DFT results

Crystal  Symmetry  Case  Theory  Remark  Result
GaAl3BSb5  R3m  -  DFT (r2SCAN)  -  energy of formation -0.03 eV/atom
TaMoNb4W6  I4/mmm, #139  -  PET-MAD-S 1.6 (machine-learned potential)  -  bulk modulus 176 GPa
Ag2CdGeSe2Te2  C2  -  M06-SX  -  calculated band gap 0.86 eV
CsCl-type YIn  -  -  vdW-DF2  -  density of states within about 0.2 eV of the Fermi level 0.652 states/eV per atom; mean Fermi velocity 4.319 10⁵ m/s
InGa3P4  P3m1  -1.2% biaxial strain in the (10-10) plane  DFT (r2SCAN)  -  lattice constant c 12.82 Å; density 4.381 g/cm³; mean distance to the nearest neighbour 2.366 Å; shortest distance from Ga to its first shell of neighbours 2.335 Å; longest distance from Ga to its first shell of neighbours 2.390 Å; strain normal to the (10-10) plane 0.717 %
Mn2NiPt9  P-3m1, #164  -  DFT (PBEsol)  -  lattice constant a 5.453 Å; lattice constant c 6.686 Å; density 18.56 g/cm³; mean distance to the nearest neighbour 2.717 Å; shortest distance from Ni to its first shell of neighbours 2.721 Å; longest distance from Ni to its first shell of neighbours 2.726 Å
Al3GaO4  P1, #1  -  vdW-DF2  -  energy of formation -2.62 eV/atom
KNaCdTe2  I-4m2  -  DD-r2SCANH+SOC  -  calculated band gap 2.18 eV
TaW2Ti  C2/m  -  hybrid DFT (HSE06)  -  energy of formation 0.01 eV/atom
ZnPbSn2P3Sb  P1, #1  under biaxial strain of +1% in the (100) plane  DFT (r2SCAN)  -  lowest optical phonon at the zone centre (negative if imaginary) 56.32 cm⁻¹
BaPdCuSi  R3m, #160  -  vdW-DF  -  energy of formation -0.48 eV/atom
MgHfZnGa  Pmmm, #47  under biaxial strain of +0.75% in the (010) plane  hybrid DFT (HSE06)  without LO-TO splitting  top optical phonon 291 cm-1
Ga3AlPSb3  Amm2, #38  -  DFT (r2SCAN)  -  lowest optical phonon at the zone centre (negative if imaginary) 48.37 cm⁻¹
LaPtTe  P-6m2, #187  -  DFT (r2SCAN)  -  calculated band gap 0.00 eV
TiVGe  P-62m  -  DFT (r2SCAN)  -  density 6.215 g/cm³; mean distance to the nearest neighbour 2.567 Å; lattice constant a 6.863 Å; lattice constant c 3.369 Å; shortest distance from V to another atom 2.475 Å
Z-phase TaCrN  -  under biaxial strain of -0.5% in the (100) plane  MACE-MPA-0 (machine-learned potential)  -  lowest optical phonon at the zone centre (negative if imaginary) 74.91 cm⁻¹
InGa3As4  Pmm2, #25  under biaxial strain of -0.5% in the (010) plane  hybrid DFT (HSE06)  -  lowest optical phonon at the zone centre (negative if imaginary) 59.90 cm⁻¹
ZnHfN2  P3m1  at 20 GPa  GLLB-SC  -  calculated band gap 3.98 eV
CaSnF6  P312, #149  at 16 GPa  DFT (r2SCAN)  without LO-TO splitting  top optical phonon 661 cm-1
CrFe2ZnN  P4/mmm, #123  -  DFT (PBEsol)  -  volume 10.3 Å³/atom
In2ZrF6  C2/m  +2% uniaxial strain along [100], other dimensions held  PET-MAD-S 1.6 (machine-learned potential)  -  energy relative to the unstrained cell 0.967 meV/atom; uniaxial stress, positive in tension 0.762 GPa
Sc4Si3GeO14  Pm, #6  -  DFT (PBEsol)  -  lowest optical phonon at the zone centre (negative if imaginary) 136.1 cm⁻¹; mean electronic relative permittivity 3.878; long-wavelength refractive index (mean over directions) 1.969
PdAu3N  Pm-3m, #221  -  hybrid DFT (HSE06)  -  lowest optical phonon at the zone centre (negative if imaginary) 65.26 cm⁻¹
InGaAlBN4  I-4, #82  -  DFT (r2SCAN)  -  highest zone-centre vibration of the computed cell 757.5 cm⁻¹